| Crystal | System | Theory | Remark | Ge–Ge distance between the attacked center and the leaving atom [Å] | r(Ge_attacked–F_molecule) [Å] | Interatomic distance between the reacting molecule's F and the migrating H [Å] | r(leaving Ge···transferred H) [Å] |
|---|---|---|---|---|---|---|---|
| non-crystalline GeSe | reaction Ge-Ge + HF → Ge-F + H-Ge of one molecule with one Ge-Ge bond, at one 2.59 Å bond picked for a low transition state, with the attacked Ge bonded to 2 Se and 1 Ge, and the leaving Ge to 3 Se and 1 Ge at angles of 107°, 116° and 122° to the bond, in the product | r2SCAN+rVV10 | a learned potential made the glass | 4.58 | 1.83 | 2.17 | 1.53 |